compound; symmetry; method; remark; result
Na2AuCoO4; Cm, monoclinic; r2SCAN+rVV10; -; "hole eff. mass (directional harmonic avg.) 4.326 m0; largest single-site spin moment (m_max) 1.618 Bohr magnetons"
BiNbO4 (bismuth orthoniobate); C2/c, monoclinic; TASK; doubtful; hole eff. mass (directional harmonic avg.) 0.789 m0